First-principles data

Formula & Functional & Remark & Result \\
\hline
fcc Al(111) on a rhombohedral Cs2O(0001) substrate & r2SCAN+rVV10 with HSE06 band edges & this method failed a lab check: a barrier's change between two metals on one substrate & electron barrier 1.65 eV; hole barrier 0.62 eV \\
TiSi2(010) (Fddd) on a rhombohedral Ba3As2O8(0001) substrate & r2SCAN+rVV10 with HSE06 band edges & this method failed a lab check: a barrier's change between two metals on one substrate & electron barrier 1.65 eV; hole barrier 4.62 eV \\
amorphous Pr0.7Al0.3O1.5 on Ge7Sn & r2SCAN with hybrid band edges & a learned potential made the glass; this method failed its lab check; 4f levels left out & electron barrier 3.337 eV; hole barrier 1.992 eV \\
trigonal Ni2In3(01-11) on a cubic SrTiO3(110) substrate & r2SCAN+rVV10 with HSE06 band edges & this method failed a lab check: a barrier's change between two metals on one substrate & electron barrier 0.15 eV; hole barrier 3.18 eV \\
baddeleyite-type ZrO2(111)/Ta(110) interface & r2SCAN+rVV10 with HSE06 band edges & - & electron barrier 1.09 eV \\
L12 VIr3(110) on an orthorhombic CaTiO3(100) substrate & r2SCAN+rVV10 with HSE06 band edges & this method failed a lab check: a barrier's change between two metals on one substrate & electron barrier 0.50 eV; hole barrier 3.43 eV \\
trigonal Sb2Te(0001) on a hexagonal GaS(0001) substrate & r2SCAN+rVV10 with HSE06 band edges & this method failed a lab check: a barrier's change between two metals on one substrate & electron barrier 0.24 eV; hole barrier 2.04 eV \\
LaIr2 on Ga2AsP(110) & r2SCAN with HSE06 band edges & this method failed its lab check & electron barrier 1.01 eV; hole barrier 0.80 eV \\
hexagonal Pd2Si(0001) on a hexagonal InGaO3(0001) substrate & r2SCAN+rVV10 with HSE06 band edges & this method failed a lab check: a barrier's change between two metals on one substrate & electron barrier -0.01 eV; hole barrier 3.31 eV \\
CoSi2 on GaSb(110) & r2SCAN with HSE06 band edges & this method failed a lab check: a barrier's change between two contacts on one III–V crystal; this method failed a lab check: a barrier's change between two nitrides or other such compounds on Si or Ge & electron barrier 0.36 eV; hole barrier 0.17 eV \\
B2 YAg(100) on a perovskite PrScO3(101) substrate & r2SCAN+rVV10 with HSE06 band edges & this method failed a lab check: a barrier's change between two metals on one substrate; 4f levels left out & electron barrier 1.42 eV; hole barrier 4.64 eV \\
body-centered tetragonal In(101) on a trigonal CaIr2P2(0001) substrate & r2SCAN+rVV10 with HSE06 band edges & this method failed a lab check: a barrier's change between two metals on one substrate & electron barrier 0.40 eV; hole barrier 0.28 eV \\